First-principles data

Compound & Space group & Theory & Energy of formation [eV/atom] \\
\hline
InHgF$_{3}$ & Pm-3m, no. 221 & HSE06 hybrid DFT & -1.5 \\
Sr4SSe3 & P4/mmm & DFT-LDA & -2.2 \\
SrPdBr6 & R-3 & r2SCAN meta-GGA & -1.2 \\
ZnPt$_{2}$In & Cmcm, no. 63 & SevenNet-0 (machine-learned potential) & -0.5 \\